First-principles data

r²SCAN+U gives Ni2InAlO5 (Cmcm) an E_form of -1.97 eV/atom.
r²SCAN gives a (10-11)-oriented CeY2Fe9 surface (R-3m) a specific surface energy of 1.61 J/m2.
Experiment gives NiTe (P63/mmc) a formation enthalpy of -8.52 kcal/mol (NiAs type, 298 K). r²SCAN+rVV10 gives hexagonal nickel(II) telluride an E_form of -0.17 eV/atom.
r²SCAN+U predicts that CuMgV2O6 (Pna21) has an E_form of -2.28 eV/atom.
r²SCAN gives CoPd7Si4 (P-62m) (remark: the magnetic order is undecided) a largest local moment of 1.65 μB, a saturation magnetic polarisation J_s of 0.03 T, an absolute spin polarisation at the Fermi level of 1 % and an energy change from FM to the most stable non-FM ordering of -5 meV per magnetic atom.
r²SCAN+U gives CrTc2O2F7 (C2/c) a B_0 of 39 GPa.
r²SCAN+U gives Na4LiMnOF5 (R3m) a volume of 12.3 Å^3/atom.
r²SCAN+rVV10 predicts that CaAlC2 (P21/m) has a volume of 13.7 Å^3/atom.
r²SCAN+rVV10 gives Mo10P7 (P-6) (spin-paired calculation) a volume of 14.2 Å^3/atom.
r²SCAN predicts that La2NbO4 (R-3m) has a volume of 16.1 Å^3/atom.
r²SCAN+rVV10 gives NiO(OH) (Cm) a volume of 8.0 Å^3/atom.
r²SCAN predicts that Cu5In2Ga3S10 (I-4) has a total magnetic moment per atom of 0.00 μ_B/atom.
r²SCAN+rVV10 gives RhOSe (P-1) (remark: the magnetic order is undecided) a total magnetic moment per atom of 0.03 μ_B/atom.
r²SCAN+rVV10 predicts that ZrSiSe4 (Cmcm) has a total magnetic moment per atom of 0.00 μ_B/atom.
HSE gives BiNbReO6 (Pc) a largest local moment of 1.30 μB, a saturation magnetic polarisation J_s of 0.00 T and an energy change from FM to the most stable non-FM ordering of -113 meV per magnetic atom.
a learned potential, on a structure that the potential relaxed and DFT didn't gives YSbSe4 (I41/a) a volume after relaxation with a machine-learning interatomic potential instead of DFT of 25.81 Å^3/atom, a formation energy from a machine-learning potential on its own relaxed structure without DFT relaxation of -0.874 eV/atom and an energy relative to competing phases from a machine-learning potential, on a geometry optimized with the potential but not with DFT of 177 meV per atom.
r²SCAN+rVV10 gives CuSn3As5 (Cm) a volume of 25.5 Å^3/atom.
r²SCAN gives a (001)-oriented LiBe4H5(BH4)4 surface (I4) a specific surface energy of 0.02 J/m2.
r²SCAN+rVV10 gives BiMoSbSe5 (P1) a ρ of 6.44 g/cm3, an E_hull (compound itself excluded from the hull) of 71 meV per atom and a cohesive energy (E_coh) of 3.55 eV/atom.
r²SCAN gives AuScO (P-1) an E_form of -2.34 eV/atom.
r²SCAN predicts that a (10-14)-oriented SmScS2 surface (R-3m) has a specific surface energy of 0.62 J/m2.
r²SCAN+rVV10 predicts that AgNbSiS4 (P-1) has a largest local moment of 0.20 μB, a saturation magnetic polarisation J_s of 0.00 T, an absolute spin polarisation at the Fermi level of 0.00 % and an energy change from FM to the most stable non-FM ordering of -5 meV per magnetic atom.
r²SCAN+rVV10 predicts that NiHfS3 (P21/m) has a volume of 18.4 Å^3/atom.
r²SCAN gives the (101) surface of Hf2Si (Pnma) a work function φ of 4.11 eV.
AMSET (on r²SCAN's bands) gives PtI2Br2 (Cmmm) an electron mobility μ_n in the solar cell of 259.2 cm2/V·s and a hole mobility (μ_h) of the cell's absorber of 40.0 cm2/V·s.
r²SCAN gives Re2TcO6 (P-31m) a B_0 of 281 GPa.
r²SCAN+rVV10 predicts that Te2S (Cm) has a ρ of 5.43 g/cm3 and a cohesive energy (E_coh) of 2.65 eV/atom.
r²SCAN predicts that ZnGa2SiN4 (Pc) has a ρ of 5.55 g/cm3, an E_hull (compound itself excluded from the hull) of 17 meV per atom and a cohesive energy (E_coh) of 4.66 eV/atom.
r²SCAN+U predicts that LiMgCrVO4 (P2/m) has a total magnetic moment per atom of 0.00 μ_B/atom.
r²SCAN+DMFT at 600 K with J = 0.4 eV and a fixed double counting, paramagnetic gives FeAlB (Cmcm) (j: 0.4, double counting: fixed, bands: r2scan, kelvin: 600) a calculated paramagnetic-phase band gap from dynamical mean-field theory of 0.0 eV, a largest screened local moment along one axis from paramagnetic DMFT of 0.40 μB and a maximum instantaneous local moment along a single axis (DMFT) of 1.60 μB.
r²SCAN predicts that the (110) surface of NaFeO2 (P213) has a VBM depth below vacuum of 4.42 eV.
r²SCAN predicts that a (010)-oriented ThMnSi2 surface (Cmcm) has a work function φ of 4.65 eV.